First-principles data

With harmonic transition-state theory on rev-vdW-DF2, we obtain for the reaction Rh(MeCp)* → Rh* + (MeCp)* on Rh(111) (remark: this method missed its lab check on barriers; DFT didn't follow the whole path) a log10 of the forward rate constant in s⁻¹ (200 °C) of 2.2, a log10 of the forward rate constant in s⁻¹ (300 °C) of 3.8, a log10 of the forward rate constant in s⁻¹ (400 °C) of 5.0 and a log10 of the backward rate constant in s⁻¹ (300 °C, per site at unit coverages) of 5.9.
Calculations on the reaction HCOOH* → COOH* + H* on Mo(110) precovered with 5.3 Br per nm² (1.12 nm² cell) with harmonic transition-state theory on optB88-vdW//rev-vdW-DF2 (remark: the same calculation in rev-vdW-DF2 missed its lab check on clean surfaces' barriers; the layer rearranges into a higher form than its reference, and a lower one may exist; the barrier may be too high, as the path starts above the reactants' lowest state) yield a log10 of the forward rate constant in s⁻¹ (200 °C) of 10.0, a log10 of the forward rate constant in s⁻¹ (300 °C) of 10.7, a log10 of the forward rate constant in s⁻¹ (400 °C) of 11.1 and a log10 of the backward rate constant in s⁻¹ (300 °C, per site at unit coverages) of 4.6.
With harmonic transition-state theory on rev-vdW-DF2, we obtain for the formation of 2 C2* from adsorbed CCCC on the Si-terminated (011) facet of PtSi (axis lengths c > a > b) (remark: this method missed its lab check on barriers) a log10 of the forward rate constant in s⁻¹ (200 °C) of -19.6, a log10 of the forward rate constant in s⁻¹ (300 °C) of -13.9, a log10 of the forward rate constant in s⁻¹ (400 °C) of -10.0 and a log10 of the backward rate constant in s⁻¹ (300 °C, per site at unit coverages) of 4.8.
Calculations on CHC* → C2* + H* on Ru(0001) already carrying 3.9 × 10¹⁴ O adatoms/cm² (1.02 nm² cell) with harmonic transition-state theory on optB88-vdW//rev-vdW-DF2 (remark: the same calculation in rev-vdW-DF2 missed its lab check on clean surfaces' barriers; the layer rearranges into a higher form than its reference, and a lower one may exist) yield a log10 of the forward rate constant in s⁻¹ (200 °C) of -0.9, a log10 of the forward rate constant in s⁻¹ (300 °C) of 1.6, a log10 of the forward rate constant in s⁻¹ (400 °C) of 3.4 and a log10 of the backward rate constant in s⁻¹ (300 °C, per site at unit coverages) of 7.8.
Calculations on the elementary step CHCHCHC* + * → CCHCHC* + H* on θ-CuAl2(001) with Al termination with harmonic transition-state theory on RPBE//rev-vdW-DF2 yield a log10 of the forward rate constant in s⁻¹ (200 °C) of 0.6, a log10 of the forward rate constant in s⁻¹ (300 °C) of 2.8, a log10 of the forward rate constant in s⁻¹ (400 °C) of 4.4 and a log10 of the backward rate constant in s⁻¹ (300 °C, per site at unit coverages) of 5.5.
Calculations on the reaction ZnCl* → Zn* + Cl* on Cu(111) with harmonic transition-state theory on RPBE//rev-vdW-DF2 yield a log10 of the forward rate constant in s⁻¹ (200 °C) of 5.8, a log10 of the forward rate constant in s⁻¹ (300 °C) of 6.9, a log10 of the forward rate constant in s⁻¹ (400 °C) of 7.7 and a log10 of the backward rate constant in s⁻¹ (300 °C, per site at unit coverages) of 12.6.
Calculations on dissociation of adsorbed CH3C(CH3)O into adsorbed CH3CCH3 and an adsorbed O atom on Al-terminated γ-TiAl(110) with harmonic transition-state theory on rev-vdW-DF2 (remark: this method missed its lab check on barriers) yield a log10 of the forward rate constant in s⁻¹ (200 °C) of 11.6, a log10 of the forward rate constant in s⁻¹ (300 °C) of 12.0, a log10 of the forward rate constant in s⁻¹ (400 °C) of 12.2 and a log10 of the reaction probability per collision from the gas (300 °C) of 0.0.
With harmonic transition-state theory on optB88-vdW//rev-vdW-DF2, we obtain for *CHNH → *CNH + *H on NiSi2(111) (Si-terminated) (remark: the same calculation in rev-vdW-DF2 missed its lab check on barriers) a log10 of the forward rate constant in s⁻¹ (200 °C) of 2.7, a log10 of the forward rate constant in s⁻¹ (300 °C) of 4.5, a log10 of the forward rate constant in s⁻¹ (400 °C) of 5.8 and a log10 of the backward rate constant in s⁻¹ (300 °C, per site at unit coverages) of 8.5.
Calculations on the dissociation of adsorbed RuCl into adsorbed Ru and Cl on Al-terminated RuAl(100) with harmonic transition-state theory on r2SCAN+rVV10//rev-vdW-DF2 (remark: the same calculation in rev-vdW-DF2 missed its lab check on barriers) yield a log10 of the forward rate constant in s⁻¹ (200 °C) of 5.9, a log10 of the forward rate constant in s⁻¹ (300 °C) of 7.0, a log10 of the forward rate constant in s⁻¹ (400 °C) of 7.8 and a log10 of the backward rate constant in s⁻¹ (300 °C, per site at unit coverages) of 8.1.
Calculations on IrCl(CO)* → IrCl* + CO* on Al/Ir-terminated IrAl(110) with harmonic transition-state theory on RPBE//rev-vdW-DF2 yield a log10 of the forward rate constant in s⁻¹ (200 °C) of 0.9, a log10 of the forward rate constant in s⁻¹ (300 °C) of 3.0, a log10 of the forward rate constant in s⁻¹ (400 °C) of 4.4 and a log10 of the backward rate constant in s⁻¹ (300 °C, per site at unit coverages) of 0.9.
Calculations on the surface reaction Mo(NH)(CO)2(ads) → MoN(CO)2(ads) + H(ads) on the Mo/N-terminated (001) plane of β-Mo2N with harmonic transition-state theory on rev-vdW-DF2 (remark: this method missed its lab check on barriers) yield a log10 of the forward rate constant in s⁻¹ (200 °C) of 4.8, a log10 of the forward rate constant in s⁻¹ (300 °C) of 6.3, a log10 of the forward rate constant in s⁻¹ (400 °C) of 7.3 and a log10 of the backward rate constant in s⁻¹ (300 °C, per site at unit coverages) of 5.0.
With harmonic transition-state theory on optB88-vdW//rev-vdW-DF2, we obtain for the reaction Ti(N(CH3)2)Cl* → TiCl* + N(CH3)2* on Si-terminated C49-TiSi2(021) (axes a < c < b) (remark: the same calculation in rev-vdW-DF2 missed its lab check on barriers) a log10 of the forward rate constant in s⁻¹ (200 °C) of 10.4, a log10 of the forward rate constant in s⁻¹ (300 °C) of 10.9, a log10 of the forward rate constant in s⁻¹ (400 °C) of 11.2 and a log10 of the backward rate constant in s⁻¹ (300 °C, per site at unit coverages) of 9.4.
Calculations on the reaction Ti(CH3)(Cp)* → Ti(Cp)* + CH3* on Al-terminated Al3Ti(110) with harmonic transition-state theory on optB88-vdW//rev-vdW-DF2 (remark: the same calculation in rev-vdW-DF2 missed its lab check on barriers) yield a log10 of the forward rate constant in s⁻¹ (200 °C) of 9.8, a log10 of the forward rate constant in s⁻¹ (300 °C) of 10.3, a log10 of the forward rate constant in s⁻¹ (400 °C) of 10.7 and a log10 of the backward rate constant in s⁻¹ (300 °C, per site at unit coverages) of 7.5.
With harmonic transition-state theory on optB88-vdW//rev-vdW-DF2, we obtain for the decomposition of chemisorbed or physisorbed AlH(CH3)2 to surface-bound Al(CH3)2 and H on Al/Co-terminated CoAl(110) (remark: the same calculation in rev-vdW-DF2 missed its lab check on barriers; it probably has a faster way to split) a log10 of the forward rate constant in s⁻¹ (200 °C) of 13.0, a log10 of the forward rate constant in s⁻¹ (300 °C) of 13.1, a log10 of the forward rate constant in s⁻¹ (400 °C) of 13.1, a log10 of the backward rate constant in s⁻¹ (300 °C, per site at unit coverages) of 12.6 and a log10 of the reaction probability per collision from the gas (300 °C) of 0.0.
Calculations on the reaction SiH2CH2CHCH2* → CH2CHCH2* + SiH2* on Si-terminated IrSi(011) (axes b < a < c) with harmonic transition-state theory on r2SCAN+rVV10//rev-vdW-DF2 (remark: the same calculation in rev-vdW-DF2 missed its lab check on barriers) yield a log10 of the forward rate constant in s⁻¹ (200 °C) of 4.6, a log10 of the forward rate constant in s⁻¹ (300 °C) of 6.4, a log10 of the forward rate constant in s⁻¹ (400 °C) of 7.6 and a log10 of the backward rate constant in s⁻¹ (300 °C, per site at unit coverages) of 4.7.
With harmonic transition-state theory on optB88-vdW//rev-vdW-DF2, we obtain for HCOO(a) → HCO(a) + O(a) on the Ir(111) facet (remark: the same calculation in rev-vdW-DF2 missed its lab check on barriers) a log10 of the forward rate constant in s⁻¹ (200 °C) of -2.4, a log10 of the forward rate constant in s⁻¹ (300 °C) of 0.3, a log10 of the forward rate constant in s⁻¹ (400 °C) of 2.1 and a log10 of the backward rate constant in s⁻¹ (300 °C, per site at unit coverages) of 4.2.
Calculations on the reaction WF6* + B* → WF5* + BF* on W(110) with harmonic transition-state theory on RPBE//rev-vdW-DF2 (remark: an adsorbed state has a lower form, perhaps behind a barrier; DFT didn't follow the whole path) yield a log10 of the forward rate constant in s⁻¹ (200 °C, per site at unit coverages) of 4.0, a log10 of the forward rate constant in s⁻¹ (300 °C, per site at unit coverages) of 5.4 and a log10 of the forward rate constant in s⁻¹ (400 °C, per site at unit coverages) of 6.4.
With harmonic transition-state theory on RPBE//rev-vdW-DF2, we obtain for the reaction HCl* + O* → OH* + Cl* on Mo/Si-terminated tetragonal MoSi2(110) (remark: the saddle has no imaginary mode on a rigid slab) a log10 of the forward rate constant in s⁻¹ (200 °C, per site at unit coverages) of 9.3, a log10 of the forward rate constant in s⁻¹ (300 °C, per site at unit coverages) of 9.7, a log10 of the forward rate constant in s⁻¹ (400 °C, per site at unit coverages) of 10.1 and a log10 of the backward rate constant in s⁻¹ (300 °C, per site at unit coverages) of 4.1.
Calculations on the reaction Al(CH3)3* → Al(CH3)2* + CH3* on Al/Ni-terminated NiAl(110) precovered with 1.2 acac per nm² (1.64 nm² cell, acac: acetylacetonate) with harmonic transition-state theory on optB88-vdW//rev-vdW-DF2 (remark: the same calculation in rev-vdW-DF2 missed its lab check on clean surfaces' barriers; may be too fast, as any rise to the separated fragments isn't counted) yield a log10 of the forward rate constant in s⁻¹ (200 °C) of 11.1, a log10 of the forward rate constant in s⁻¹ (300 °C) of 11.6, a log10 of the forward rate constant in s⁻¹ (400 °C) of 11.8 and a log10 of the reaction probability per collision from the gas (300 °C, if the layer doesn't block it) of 0.0.
Calculations on the reaction SiCl3CH3* → SiCl2CH3* + Cl* on Ni/Si-terminated NiSi(111) with harmonic transition-state theory on rev-vdW-DF2 (remark: this method missed its lab check on barriers) yield a log10 of the forward rate constant in s⁻¹ (200 °C) of 5.9, a log10 of the forward rate constant in s⁻¹ (300 °C) of 7.0, a log10 of the forward rate constant in s⁻¹ (400 °C) of 7.8, a log10 of the backward rate constant in s⁻¹ (300 °C, per site at unit coverages) of -4.7 and a log10 of the reaction probability per collision from the gas (300 °C) of -5.5.
With harmonic transition-state theory on RPBE//rev-vdW-DF2, we obtain for the SiH2CH3* ⟶ CH3* + SiH2* dissociation on the mixed Ru/Si-terminated (110) facet of RuSi (CsCl type) a log10 of the forward rate constant in s⁻¹ (200 °C) of -1.3, a log10 of the forward rate constant in s⁻¹ (300 °C) of 1.1, a log10 of the forward rate constant in s⁻¹ (400 °C) of 2.8 and a log10 of the backward rate constant in s⁻¹ (300 °C, per site at unit coverages) of 9.6.
Calculations on the reaction MoO2Cl2* + SiCl3* → MoO2Cl* + SiCl4* on the Si-terminated Mo3Si(110) surface with harmonic transition-state theory on optB88-vdW//rev-vdW-DF2 (remark: the same calculation in rev-vdW-DF2 missed its lab check on barriers) yield a log10 of the forward rate constant in s⁻¹ (200 °C, per site at unit coverages) of -1.9, a log10 of the forward rate constant in s⁻¹ (300 °C, per site at unit coverages) of 0.7, a log10 of the forward rate constant in s⁻¹ (400 °C, per site at unit coverages) of 2.5 and a log10 of the backward rate constant in s⁻¹ (300 °C, per site at unit coverages) of 8.7.
Calculations on the formation of TiCl3* and an adsorbed nitrogen atom from TiNCl3* on nitrogen/titanium-terminated TiN(100) with harmonic transition-state theory on optB88-vdW//rev-vdW-DF2 (remark: the same calculation in rev-vdW-DF2 missed its lab check on barriers) yield a log10 of the forward rate constant in s⁻¹ (200 °C) of -14.4, a log10 of the forward rate constant in s⁻¹ (300 °C) of -9.6, a log10 of the forward rate constant in s⁻¹ (400 °C) of -6.2 and a log10 of the backward rate constant in s⁻¹ (300 °C, per site at unit coverages) of 12.0.
Calculations on the reaction Ta(NH2)F5* + H* → Ta(NH2)F4* + HF* on N-terminated ε-TaN(10-11) with harmonic transition-state theory on RPBE//rev-vdW-DF2 (remark: a bond is so stretched that an adsorbate may be little more than its pieces; freeing the products takes more than this barrier; the barrier may be far too high, as the path may not begin at the reactant's lowest pose; the path may not begin at the reactant's pose; only an estimate, as no saddle converged; a reactant or product has no intact minimum) yield a log10 of the forward rate constant in s⁻¹ (200 °C, per site at unit coverages) of 0.0, a log10 of the forward rate constant in s⁻¹ (300 °C, per site at unit coverages) of 2.2 and a log10 of the forward rate constant in s⁻¹ (400 °C, per site at unit coverages) of 3.8.